Computed values

Within GGA-PBEsol, the hafnium tungsten nitride HfWN2 (space group P4/mmm) is found to have a density of states within about 0.2 eV of the Fermi energy of 0.532 states/eV per atom and an average Fermi velocity of 6.303 10⁵ m/s.

Within GGA-PBE, cubic BSb is found to have a ρ_calc of 5.981 g/cm^3, an average nearest-neighbor distance ⟨dNN⟩ of 2.286 angstrom, an a-axis lattice constant of 5.280 angstrom and a mean Sb-site bond distance (CN = 4) of 2.286 angstrom.

Within revTPSS, rocksalt CSi (remark: doubtful: it includes the strain energy of another functional's geometry) is found to have a ΔE relative to P3m1 of 630.7 meV per atom.

Within LDA, Mo4IrPt2Ag (space group Pmm2) (+1.5% biaxial strain in the (001) plane, other dimensions held) is found to have a density of states within about 0.2 eV of the Fermi energy of 0.734 states/eV per atom, a strain energy per atom of 15.09 meV per atom and an average in-plane stress (σxx + σyy)/2 (tensile > 0) of 10.30 GPa.